With LDA, we obtain for Fe substituting for Al (Fe_Al) (site 3 of 8) in orthorhombic Al₈MoTaTi₂ in Pmm2, orthorhombic (1 out of 16) a N(E) within ~0.4 eV of EF of 0.558 states/eV per atom, a spin polarisation near the Fermi level of 1.21 %, a net spin magnetic moment per cell of 0.615 μB and a maximum atom-resolved spin moment of 0.666 μB.

With PBEsol, we obtain for a neutral Ga-site vacancy (V_Ga) (next to 1 Hf and 8 Ti) in orthorhombic ordered Hf₀.₅Ti₁.₅Ga in Pmc2₁, orthorhombic (24-site supercell) a N(E) within ~0.4 eV of EF of 1.233 states/eV per atom.

Calculations on a neutral Ta-site vacancy (V_Ta) in cubic Ti₃TaC₄ in Pm-3m, cubic (32-site supercell) with HSE06 yield a N(E) within ~0.4 eV of EF of 0.183 states/eV per atom.

With PBEsol, we obtain for O substituting for S (O_S) (6-fold site) in hexagonal V₃S₄ in P6₃/m, hexagonal (1 out of 16) a N(E) within ~0.4 eV of EF of 0.591 states/eV per atom.